First-principles data

- Fe4Ni15Sn intermetallic (#123): DFT-r2SCAN atomic volume 11.2 Å3/atom